First-principles data

Compound & System & Theory & Remark & Result \\
\hline
polar orthorhombic (Pca21) Hf0.5Zr0.5O2 with Mg on 6.25% of the cation sites and compensating vacancies on 3.12% of the O sites & clamped to the polar phase's (111) plane at 0% biaxial strain, in its own lowest orientation, one quasi-random Hf15Zr15Mg2O62 cell & r²SCAN+rVV10 & not checked against measurements & energy above the polar Pca2_1 film 0.0 meV per formula unit \\
polar Pca2₁ phase of HfO$_2$ with 6.25 cat.% Lu and compensating vacancies on 1.56% of O sites & (001) film at -2% biaxial strain, one quasi-random Hf30Lu2O63 cell, single domain, axis 1 the long one and 3 along the polarization as counted from fluorite & r²SCAN & not checked against measurements & d$_{33}$,f along the film normal -1.36 pm/V \\
the reaction Hf(N(CH3)2)(NH2)(Cp)* → Hf(N(CH3)2)Cp(NH)* + H* on Hf/N-terminated HfN(100) & - & r²SCAN+rVV10//rev-vdW-DF2 & this method puts whole depositions too far uphill & energy change of the surface reaction, each species adsorbed on its own -0.74 eV \\
wurtzite GaN & As$_\text{N}$–Li$_\text{Ga}$ complex, charge -2 & r²SCAN & - & q$_{Bader}$(N) averaged over 3 atoms 2.4 Å from the defect center -1.65 e; Bader charge of one Ga atom 2.9 Å from the defect center 1.34 e; q$_{Bader}$(Ga) averaged over 2 atoms 3.0 Å from the defect center 1.34 e; q$_{Bader}$(Ga) averaged over 4 atoms 3.2 Å from the defect center 1.61 e; q$_{Bader}$(Ga) averaged over 3 atoms 3.6 Å from the defect center 1.60 e; Bader charge of one N atom 3.7 Å from the defect center -1.63 e \\